dimerized Si(100)-(2×1) with one terminal Si-Cl bond per dimer atom, etch step (*Si)2(*SiCl)SnCl + Cl2(g) → (*Si)(*SiCl)SnCl2 + *SiCl (Cl2 breaking the Sn-Si back bond; Sn in place of the reacting Si atom), supercell cross-section 1.18 nm² by HSE06-D3(BJ)//r2SCAN+rVV10 with a ωB97M-V cluster correction (remark: not checked against measurements) => adsorption energy E_ads before reaction (negative = exothermic) -0.17 eV, ΔE (separated reactants → product) -1.54 eV
hydroxylated α-cristobalite SiO₂(101) with 4.9 single silanols per nm², reaction O-SiH2I* + NH3 → O-SiH2(NH2)* + HI (co-reactant's ligand exchange; following O-H* + SiH2I2 → O-SiH2I* + HI; the grafted Si is bonded to one O of the surface), periodic surface cell, 1.63 nm² by ωB97M-V//r2SCAN+rVV10 with a CCSD(T) cluster correction (remark: not checked against measurements) => E_ads before reaction (negative = bound) -0.64 eV, reaction energy from separated reactants to separated products 0.01 eV, ΔE_rxn from the separated reactants to the adsorbed products, prior to desorption -0.23 eV, E_des (product) 0.24 eV
(101̄4) surface of MgCl₂, ligand transfer Cl* + Sn(acac)2 → acac* + SnCl(acac), which hands acac to a top Mg atom (originally bonded to 5 Cl), 1.56 nm^2 surface supercell by RPBE//r2SCAN+rVV10 (remark: not checked against measurements) => E_ads before reaction (negative = bound) -0.18 eV, reaction energy from the separated reactants to the separated products -0.43 eV, ΔE_rxn (separated reactants → adsorbed products, before desorption) 0.60 eV, reaction energy of the product desorption step -1.04 eV
otherwise H-covered Si(001)-2×1, reaction SnH4(g) → SnH3* + H* (dissociative adsorption) at the two atoms of one dimer (bare Ge and bare Ge), 2.36 nm² cell by RPBE//r2SCAN+rVV10 (remark: not checked against measurements) => E_ads before reaction (negative = bound) -0.04 eV, reaction energy ΔE, separated reactants → product -1.44 eV
clean Si(001)-2×1, with one Ga atom just under the site, reaction AsH3(g) → AsH2* + H* (dissociative adsorption) at the two atoms of one dimer (bare Si and bare Si), 2.36 nm² cell by HSE06-D3(BJ)//r2SCAN+rVV10 (remark: not checked against measurements; the adsorbed state is at another site) => E_ads before reaction (negative = bound) -1.20 eV
hydrogen-terminated Si(001)-2×1 surface with one carbon atom just beneath the reaction site, reaction H(g) + H* → H2(g) (abstraction by a radical) at a surface Si atom, periodic surface cell, 2.36 nm² by ωB97M-V//r2SCAN+rVV10 with a CCSD(T) cluster correction (remark: not checked against measurements) => E_ads before reaction (negative = bound) 0.03 eV, reaction energy from separated reactants to separated products -0.95 eV, ΔE_rxn from the separated reactants to the adsorbed products, prior to desorption -1.01 eV, E_des (product) 0.06 eV
hydroxylated α-Al2O3(0001), with 15.3 bridging OH per nm², reaction O-H* + Hf(MeCp)2Me(OMe) → O-Hf(MeCp)2(OMe)* + CH4 (first ligand exchange), 1.37 nm² cell by HSE06-D3(BJ)//r2SCAN+rVV10 (remark: not checked against measurements) => E_ads before reaction (negative = bound) -1.12 eV, reaction energy from separated reactants to separated products -1.32 eV, E_rxn at the most stable site found (separated products vs. separated reactants) -2.16 eV, ΔE_rxn from the separated reactants to the adsorbed products, prior to desorption -1.58 eV, E_des (product) 0.26 eV
clean Si(001)-2x1, one As in the nearest non-bonded like site of the top layer, reaction GeH4(g) → GeH3* + H* (dissociative adsorption) at the two atoms of one dimer (bare Si and bare Si), periodic surface cell, 2.36 nm² by rev-vdW-DF2//r2SCAN+rVV10 (remark: not checked against measurements) => E_ads before reaction (negative = bound) -0.36 eV, reaction energy ΔE, separated reactants → product -2.23 eV
clean Si(001)-2x1, one Sn in the nearest non-bonded like site of the top layer, reaction SiH4(g) → SiH3* + H* (dissociative adsorption) at the two atoms of one dimer (bare Si and bare Si), periodic surface cell, 2.36 nm² by RPBE//r2SCAN+rVV10 (remark: not checked against measurements) => E_ads before reaction (negative = bound) 0.06 eV, reaction energy ΔE, separated reactants → product -1.63 eV
amorphous Si₃N₄ with surface concentrations [F] = 4.3 nm⁻² and [NH] = 4.3 nm⁻², etch step (*N)3SiF + HF(g) → (*N)2SiF2 + *NH (HF breaking the Si-N back bond), at the Si atom initially bonded to one F (1.58 Å) and three N (1.73, 1.77, 1.80 Å), 1.80 Å bond cleaved, 1.16 nm² surface cell by HSE06-D3(BJ)//r2SCAN+rVV10 (remark: not checked against measurements; one patch of a glass that a learned potential made; one site of one small amorphous model; the surface is metastable, as it has a lower form) => adsorption energy E_ads before reaction (negative = exothermic) -0.47 eV
clean Si0.75Ge0.25(001)-2×1, strained to the lattice of Si (−1.0%), reaction Si2H6(g) → Si2H5* + H* (dissociative adsorption) at the two atoms of one dimer (bare Si and bare Si), 2.36 nm² cell by HSE06-D3(BJ)//r2SCAN+rVV10 (remark: not checked against measurements; one random arrangement of the alloy) => E_ads before reaction (negative = bound) -0.81 eV, reaction energy ΔE, separated reactants → product -2.63 eV
hydroxylated monoclinic ZrO2(001), with 7.5 bridging OH per nm², reaction O-HfCl3* + H2O → O-HfCl2(OH)* + HCl (co-reactant's ligand exchange; following O-H* + HfCl4 → O-HfCl3* + HCl; the grafted Hf is bonded to two O and one OH of the surface), 1.07 nm² cell by ωB97M-V//r2SCAN+rVV10 (remark: not checked against measurements) => E_ads before reaction (negative = bound) -1.27 eV
clean Mo(110), etch step SF6(g) → 4 F (each on 3 Mo) + SF2 (on 2 Mo) (SF6 breaking its S-F bond), 1.12 nm^2 surface supercell by rev-vdW-DF2//r2SCAN+rVV10 (remark: not checked against measurements) => E_ads before reaction (negative = bound) -0.19 eV, ΔE_rxn (separated reactants → product) -9.11 eV
hydroxylated monoclinic HfO₂(1̄11) (2.3 terminal OH nm⁻², 2.3 bridging OH nm⁻²), etch step *Hf + *OH + HF(g) → *Hf-F + H2O(g) (HF turning OH into H2O), 1.31 nm^2 surface supercell by r2SCAN+rVV10 (remark: not checked against measurements) => E_ads before reaction (negative = bound) -0.62 eV, reaction energy from the separated reactants to the separated products -0.41 eV, reaction energy ΔE = E(separated products) − E(separated reactants), best site found -0.56 eV, ΔE_rxn (separated reactants → adsorbed products, before desorption) -1.62 eV
bare rutile SnO2(110), reaction HfCl4 → HfCl3* + Cl* (dissociative adsorption), periodic surface cell, 1.29 nm² by HSE06-D3(BJ)//r2SCAN+rVV10 (remark: not checked against measurements; sensitive to the slab's thickness) => E_ads before reaction (negative = bound) -3.45 eV, reaction energy ΔE, separated reactants → product -4.44 eV
(2×4) mixed-dimer phase of the bare InP(001) surface, reaction AsH3(g) → AsH2* + H* (dissociative adsorption; AsH2 goes to the In atom and H to the P atom) at the two atoms of one dimer (bare In and bare P), periodic surface cell, 2.77 nm² by rev-vdW-DF2//r2SCAN+rVV10 (remark: not checked against measurements) => E_ads before reaction (negative = bound) -0.40 eV, reaction energy ΔE, separated reactants → product -0.91 eV
Cl-covered Ge(001)-2×1, reaction GeH4(g) + Cl* → H* + GeH3Cl(g) (exchange with a surface group; the two bonds swap partners) at a surface Sn atom next to Ge, 2.56 nm² cell by ωB97M-V//r2SCAN+rVV10 with a CCSD(T) cluster correction (remark: not checked against measurements) => E_ads before reaction (negative = bound) -0.22 eV, reaction energy from separated reactants to separated products 0.15 eV, ΔE_rxn from the separated reactants to the adsorbed products, prior to desorption -0.18 eV, E_des (product) 0.33 eV